Q: What does r²SCAN+rVV10 give for La4Te3 in I-43d?
A: The lightness (L*) is 73, the a* is 16, the b* is 37 and the chroma in the CIE L*a*b* colour space is 40.

Task: estimate the r2SCAN result for Zn5Cu5Y2 in Pmmm.
Answer: lightness (L*) 83, a* 0.00, b* 19 and chroma in the CIE L*a*b* colour space 19